When Al2SiO5 (P-1) is measured, the band gap is 9.4 eV (kyanite, 300 K, normal-incidence specular reflectance). At the HSE06 level, kyanite (Al2SiO5) shows a calculated maximum gap around the Fermi energy of 7.723 eV and a calculated ε(lowest unoccupied) − ε(highest occupied) of 7.723 eV.

According to r2SCAN, a neutral Fe-on-Al antisite in AlFeLa2O6 (R-3, rhombohedral) (40-atom supercell) (remark: not the ground state) has a calculated maximum gap around the Fermi energy of 0.320 eV and a calculated ε(lowest unoccupied) − ε(highest occupied) of 0.320 eV.

According to HSE06, a neutral Br monovacancy in NaO2Br (P21/c, monoclinic) (32-atom supercell) (remark: doubtful) has a calculated maximum gap around the Fermi energy of 1.175 eV, a net magnetic moment of the simulation cell (spin only) of 0.000 Bohr magnetons and a highest spin moment of any atom of 0.000 Bohr magnetons.

At the HSE06 level, a neutral Te monovacancy (site 3 of 5) in Hg4Cd2STe5 (P3m1, trigonal) (36-atom supercell) shows a calculated maximum gap around the Fermi energy of 0.447 eV and a calculated ε(lowest unoccupied) − ε(highest occupied) of 0.447 eV.